Calculated properties

a free-standing (001) film of 6 cation layers cut from antipolar orthorhombic (Pbca) ZrO2, indexed on a 10.1 × 5.3 × 5.1 Å cell, in-plane lattice relaxed, with areas as cut, bare by r2SCAN+rVV10 (remark: not checked against measurements) => average bond length of 2-fold coordinated surface O 2.00 Å, mean net Bader charge of surface O coordinated to 2 metal atoms -1.27 e, average bond length of 3-fold coordinated surface O 2.13 Å, mean net Bader charge of surface O coordinated to 3 metal atoms -1.32 e, average bond length of 4-fold coordinated surface O 2.24 Å, mean net Bader charge of surface O coordinated to 4 metal atoms -1.36 e
anatase TiO2 (100) (bulk I41/amd, free-standing slab, 8 cation layers), 2×1 lateral supercell (A = 72 Å²), top and bottom surfaces each carrying 4 H2O by r2SCAN+rVV10 (remark: not checked against measurements) => average bond length of 2-fold coordinated surface O 1.84 Å, mean net Bader charge of surface O coordinated to 2 metal atoms -1.06 e, average bond length of 3-fold coordinated surface O 1.97 Å, mean net Bader charge of surface O coordinated to 3 metal atoms -1.19 e, average metal–OH bond length of surface μ_1-OH 1.96 Å, mean Bader charge qB of surface OH ligands bound to 1 metal centre -0.65 e
a free-standing (010) film of 6 cation layers cut from polar orthorhombic (Pca21) HfO2, polar axis c, at -3% biaxial strain, bare by r2SCAN+rVV10 (remark: not checked against measurements) => average bond length of 2-fold coordinated surface O 2.01 Å, mean net Bader charge of surface O coordinated to 2 metal atoms -1.27 e, average bond length of 3-fold coordinated surface O 2.07 Å, mean net Bader charge of surface O coordinated to 3 metal atoms -1.30 e, average bond length of 4-fold coordinated surface O 2.18 Å, mean net Bader charge of surface O coordinated to 4 metal atoms -1.33 e
antipolar o-Hf0.5Zr0.5O2 (010) film (Pbca, freestanding, 5 cation layers thick), hkl relative to a 10.0 Å × 5.2 Å × 5.1 Å cell, alternating Hf and Zr cation planes, unpassivated by r2SCAN+rVV10 (remark: not checked against measurements) => avg. O bond length (O CN = 2, higher-E_vac side) 1.96 Å, mean Bader charge qB of oxygen with 2 cation neighbours at the face where the vacuum level is higher -1.21 e, avg. O bond length (O CN = 3, higher-E_vac side) 2.09 Å, mean Bader charge qB of oxygen with 3 cation neighbours at the face where the vacuum level is higher -1.33 e, avg. O bond length (O CN = 4, higher-E_vac side) 2.26 Å, mean Bader charge qB of oxygen with 4 cation neighbours at the face where the vacuum level is higher -1.38 e